{"compound": "a-InGaZnO₄", "system": "O atom (bonded to 3 In and 1 Zn; 2.78 Å from the defect) at an O vacancy holding one H (charge -1; as H on metal; the missing O was bonded to 3 In; nearest metals In at 1.9 Å, In at 2.0 Å, In at 2.2 Å, Zn at 3.0 Å and In at 3.1 Å)", "method": "HSE06 on r2SCAN geometries", "remark": "such values missed their lab check; a learned potential made the glass; it may ionize in a larger cell; metals trap two of the electrons, and in HSE06 such forms are almost never as stable as charge +1; the sign means little, as η is near 1", "quadrupole coupling C_Q of ¹⁷O [MHz]": -1.96}
{"compound": "amorphous indium gallium zinc oxide with an atomic ratio of In:Ga:Zn = 1:3:2", "system": "O atom (bonded to 3 Ga; 2.78 Å from the defect) at an O vacancy holding one H (charge +1; as H on metal; the missing O was bonded to 2 Ga and 1 Zn; nearest metals Ga at 2.0 Å, Ga at 2.0 Å, Zn at 2.9 Å, Ga at 3.2 Å and Ga at 3.3 Å)", "method": "HSE06 on r2SCAN geometries", "remark": "such values missed their lab check; a learned potential made the glass", "quadrupole coupling C_Q of ¹⁷O [MHz]": 6.28}
{"compound": "amorphous indium gallium zinc oxide with an atomic ratio of In:Ga:Zn = 2:1:2", "system": "O atom (bonded to 3 In and 1 Ga; 3.69 Å from the defect) at interstitial H (charge +1; as a hydroxyl; nearest metals In at 2.6 Å, Zn at 2.7 Å, In at 2.7 Å, In at 2.7 Å and In at 2.8 Å)", "method": "HSE06 on r2SCAN geometries", "remark": "such values missed their lab check; a learned potential made the glass", "quadrupole coupling C_Q of ¹⁷O [MHz]": 3.95}
{"compound": "amorphous indium gallium zinc oxide with an atomic ratio of In:Ga:Zn = 10:1:1", "system": "O atom (bonded to 4 In; 2.96 Å from the defect) at an O vacancy holding one H (charge -1; as H on metal; the missing O was bonded to 4 In; nearest metals In at 2.2 Å, In at 2.2 Å, In at 2.2 Å, In at 2.3 Å and In at 3.6 Å)", "method": "r²SCAN", "remark": "such values missed their lab check; a learned potential made the glass; it may ionize in a larger cell; metals trap two of the electrons, and in HSE06 such forms are almost never as stable as charge +1", "quadrupole coupling C_Q of ¹⁷O [MHz]": 2.13, "field-gradient asymmetry η": 0.54}
{"compound": "amorphous In-Ga mixed oxide with a molar In-to-Ga ratio of 2:1", "system": "O atom (bonded to 3 In; 3.73 Å from the defect) at an O vacancy holding two H (charge 0; as two H on metals; the missing O was bonded to 3 In and 1 Ga; nearest metals Ga at 1.9 Å, In at 2.2 Å, In at 2.3 Å, In at 2.5 Å and In at 3.4 Å)", "method": "HSE06 on r2SCAN geometries", "remark": "such values missed their lab check; a learned potential made the glass", "quadrupole coupling C_Q of ¹⁷O [MHz]": -3.30}
{"compound": "amorphous Ga-Zn mixed oxide with a molar Ga-to-Zn ratio of 1:1", "system": "O atom (bonded to 2 Ga and 1 Zn; 3.05 Å from the defect) at an O vacancy (charge 0; the missing O was bonded to 1 Ga and 3 Zn; nearest metals Zn at 1.5 Å, Ga at 1.7 Å, Zn at 1.8 Å, Zn at 2.5 Å and Ga at 3.3 Å)", "method": "r²SCAN", "remark": "such values missed their lab check; a learned potential made the glass", "quadrupole coupling C_Q of ¹⁷O [MHz]": 5.65, "field-gradient asymmetry η": 0.76}
{"compound": "amorphous In-Ga mixed oxide with a molar In-to-Ga ratio of 1:1", "system": "O atom (bonded to 2 In and 1 Ga at 1.82 to 2.16 Å), quenched sample no. 4, free of defects", "method": "LAK on r2SCAN geometries", "remark": "such values missed their lab check; a learned potential made the glass", "quadrupole coupling C_Q of ¹⁷O [MHz]": 5.13}
{"compound": "amorphous In-Zn mixed oxide with a molar In-to-Zn ratio of 1:1", "system": "O atom (bonded to 1 In and 4 Zn at 1.94 to 2.36 Å), quenched sample no. 3, free of defects", "method": "r²SCAN", "remark": "such values missed their lab check; a learned potential made the glass", "quadrupole coupling C_Q of ¹⁷O [MHz]": 3.09, "field-gradient asymmetry η": 0.31}